{"compound": "H⁺ dissociation from aqueous [ZnCl3(H2O)]⁻ to form [ZnCl3(OH)]²⁻", "method": "r2SCAN-D4/SMD//B3LYP-D4 with 12 explicit outer waters", "remark": "the same calculation in ωB97M-V/SMD missed its lab check; the method's mean absolute error on like measurements is 2.6 log units", "acid ionization constant (pK_a) at 25 °C": 7.0}
{"compound": "CoSi2", "space_group": "Fm-3m", "system": "free-standing 1.84 nm thick (111) film, atomic layers: 18, termination: Si on Co (both surfaces), as-cut outer layer spacing: 0.77 Å, adsorbate: F (ordered, top surface), coverage: 8.2 atoms/nm²", "method": "PBEsol on rescaled r2SCAN geometries", "remark": "this method missed its lab check on elements' work functions; partly reconstructed from the ideal cut", "WF (avg. of top and bottom faces) [eV]": 5.91}
{"compound": "4H-SiC(0001), with one H on each top Si atom, after replacing 6.1 H per nm² by F", "system": "0.98 nm^2 surface supercell", "method": "r2SCAN+rVV10", "remark": "on the hexagonally stacked one of this polytype's two terraces; this method missed its lab check on level shifts", "modification-induced vacuum level shift, measured against the potential deep inside the slab [eV]": 1.13}
{"compound": "β-Si3N4", "space_group": "P63/m", "system": "Al on Si's site next to interstitial O, charge 0, spin 1/2, about C1 symmetry, nucleus: O with 1 N at 1.44 Å and 1 Al at 1.99 Å, part of the defect and with the most spin", "method": "HSE06 hybrid DFT", "oxygen-17 hyperfine interaction tensor eigenvalue closest to zero [MHz]": 37.4, "¹⁷O HFC principal value A_ii (second largest in magnitude) [MHz]": 40.1, "principal component of A(¹⁷O) with the largest absolute value [MHz]": -206, "core correction A_1c to the ¹⁷O Fermi-contact hyperfine coupling [MHz]": 70.5}